DFT results

* gas-phase dissociative ionization e⁻ + MoCp(CO) → MoCp + CO⁺ + 2 e⁻: PBE0-D3(BJ)//ωB97X-D3(BJ) (remark: not checked against measurements; a ground state's spin is unsure) 0 K thermochemical limit for the reaction 16.32 eV
* the gas-phase dissociative ionization e⁻ + Ru(allyl)(CO)2 → Ru(allyl)(CO) + CO⁺ + 2 e⁻: B2GP-PLYP-D3(BJ)//ωB97X-D3(BJ) (remark: not checked against measurements) 0 K thermochemical limit for the reaction 16.19 eV
* gas-phase dissociative electron attachment e⁻ + SiMeCl2 → SiMeCl⁻ + Cl: B2GP-PLYP-D3(BJ)//ωB97X-D3(BJ) (remark: not checked against measurements) 0 K thermochemical limit for the reaction 2.56 eV
* gas-phase dissociative electron attachment e⁻ + styrene → C8H7⁻ (SMILES [CH]=Cc1ccccc1) + H: CCSD(T)//ωB97X-D3(BJ) (remark: not checked against measurements) 0 K thermochemical limit for the reaction 3.48 eV